First-principles data

DFT (r2SCAN) predicts that HfO2 [Pca21] has a lowest optical phonon at the zone centre (negative if imaginary) of 122.0 cm⁻¹, a mean electronic relative permittivity of 4.701 and a long-wavelength refractive index (mean over directions) of 2.168. In the lab, HfO2 (phase not stated) shows an electronic permittivity of 4 (refractive index squared) and a refractive index of 2.08 (at 600 nm, 298 K).
HSEsol predicts that Ge5Si3 [R3m] (uniaxial [11-20] strain of +2.4%, laterally clamped) has a lowest optical phonon at the zone centre (negative if imaginary) of 62.57 cm⁻¹.
HISS gives titanium gold nitride (Ti3AuN) [Pm-3m] (remark: doubtful: the cells may be in different spin or electronic states, so their differences needn't come from the stated change) a lowest optical phonon at the zone centre (negative if imaginary) of 138.6 cm⁻¹.
Stillinger-Weber (force field) predicts that Zn2Cd2SeTe3 [R3m] has a lowest optical phonon at the zone centre (negative if imaginary) of 38.79 cm⁻¹.
PET-OMAD-S (machine-learned potential) gives Zr2NbCN2 [Imm2] a lowest optical phonon at the zone centre (negative if imaginary) of 169.7 cm⁻¹.
DFT (r2SCAN) gives LiLa2AuO2Se2 [P-4m2] a lowest optical phonon at the zone centre (negative if imaginary) of 18.90 cm⁻¹, a mean electronic relative permittivity of 6.844 and a long-wavelength refractive index (mean over directions) of 2.616.
DFT-PBEsol gives Ca3In2Al [Cmmm] a lowest optical phonon at the zone centre (negative if imaginary) of 30.82 cm⁻¹.
r2SCAN+D3(BJ) predicts that Ga3InTe2S2 [P3m1] has a lowest optical phonon at the zone centre (negative if imaginary) of 19.82 cm⁻¹.
rev-vdW-DF2 predicts that GaSi2HS [P3m1] has a lowest optical phonon at the zone centre (negative if imaginary) of 83.32 cm⁻¹.
SevenNet-0 (machine-learned potential) predicts that Zn2CsBO3Cl2 [R32] (-1.5% biaxial strain parallel to (0001)) has a lowest optical phonon at the zone centre (negative if imaginary) of 30.72 cm⁻¹.
PET-OMat-S (machine-learned potential) predicts that zirconium tin oxide (Zr3SnO8) [P-43m] has a lowest optical phonon at the zone centre (negative if imaginary) of 113.3 cm⁻¹.
DFT-PBEsol gives CaScAu2Ga2 intermetallic [P-3m1] a lowest optical phonon at the zone centre (negative if imaginary) of 66.62 cm⁻¹.
DFT (r2SCAN) predicts that Bi6La3SbAs2 [C2/m] has a lowest optical phonon at the zone centre (negative if imaginary) of 18.08 cm⁻¹.
HSE12 predicts that NbIr3 [Pm-3m] (at 2 GPa) has a lowest optical phonon at the zone centre (negative if imaginary) of 147.1 cm⁻¹.
DFT (r2SCAN) gives indium scandium aluminum antimonide (InScAl2Sb4) [I-4] a lowest optical phonon at the zone centre (negative if imaginary) of 51.01 cm⁻¹.
hybrid DFT (HSE06) gives LaAuGa6 intermetallic [P4/mmm] (+2% biaxial strain in (100), no Poisson relaxation) a lowest optical phonon at the zone centre (negative if imaginary) of 45.71 cm⁻¹.
DFT (r2SCAN) predicts that CsNaZn2P2 [P4mm] has a lowest optical phonon at the zone centre (negative if imaginary) of 62.10 cm⁻¹.
DFT-PBEsol gives strontium gold antimonide (SrAuSb) [P6_3/mmc] a lowest optical phonon at the zone centre (negative if imaginary) of 20.27 cm⁻¹.
hybrid DFT (HSE06) predicts that CoSn [P21/m] (on the lattice of AuSn) has a lowest optical phonon at the zone centre (negative if imaginary) of 23.48 cm⁻¹.
DFT (r2SCAN) gives Zn3Hg2Se2Te3 [R3m] a lowest optical phonon at the zone centre (negative if imaginary) of 14.88 cm⁻¹, a mean lattice thermal conductivity at 300 K of 0.766 W/(m K), a lattice thermal conductivity across the c axis at 300 K of 0.994 W/(m K) and a mean lattice thermal conductivity at 300 K with a single isotope of each element of 0.774 W/(m K).
DFT-PBEsol predicts that zinc lead phosphide (ZnPbP2) [I-42d] has a lowest optical phonon at the zone centre (negative if imaginary) of 59.14 cm⁻¹.
rVV10 predicts that C2F4S2 [P2_1/c] has a lowest optical phonon at the zone centre (negative if imaginary) of 46.85 cm⁻¹.
PET-OMAD-S (machine-learned potential) gives B4NP2As [Pmm2] a lowest optical phonon at the zone centre (negative if imaginary) of 136.2 cm⁻¹.
HSEsol gives RuAgZnSn intermetallic [F-43m] (cell parameters taken from RuRhZnSn) (remark: doubtful: differences from other cells or methods may come from unequal k-meshes, smearings or other settings) a lowest optical phonon at the zone centre (negative if imaginary) of 152.3 cm⁻¹.